Calculated properties

band alignment (HSE06, as a correction to r2SCAN+rVV10) gives the (010) surface of Rb2TiP2 (space group Ibam) a HSE06 limiting barrier height for carriers from CdTe of -3.41 eV, a hole barrier height Φ_h from CdTe (HSE06, most stable facet) of -3.41 eV and a conduction-band discontinuity with respect to CdTe (HSE06 hybrid functional, lowest-energy surface) of 2.91 eV.
band alignment (HSE06, as a correction to r2SCAN+rVV10) predicts that a (110) slab of ZnGeAsP (space group I212121) (remark: about 0.4 eV less on a face of like energy) has a HSE06 limiting barrier height for carriers from CdTe of -0.30 eV and a hole barrier height Φ_h from CdTe (HSE06, most stable facet) of -0.30 eV.